{"formula": "Pb₂ScHf₆N₆", "sg": "P3̄m1, trigonal", "xc": "DFT-r2SCAN", "formation energy per atom [eV per atom]": -1.56}
{"formula": "Lu₂Se₃", "sg": "P1̄, triclinic", "xc": "DFT-r2SCAN", "formation energy per atom [eV per atom]": -2.06}